Q: What does DFT-HSE06 give for Cd2 Mg1 Se4 Zn1 in P1?
A: The calculated smallest valence-to-conduction band gap at the same k-point is 2.140 eV.

Q: What does r2SCAN+D4 give for C10H2Cl2O2S2 in P21/c (at 8 GPa)?
A: The calculated smallest valence-to-conduction band gap at the same k-point is 0.244 eV.

Q: What does HSE06+D3 give for C2 N2 in Pbca (under biaxial strain of -2% in the (001) plane)?
A: The calculated smallest valence-to-conduction band gap at the same k-point is 6.323 eV.

Task: estimate the DFT-HSE06 result for Cu1 Ga1 O6 Ti2 in R3 (under biaxial strain of -1.2% in the (10-10) plane).
Answer: calculated smallest valence-to-conduction band gap at the same k-point 2.112 eV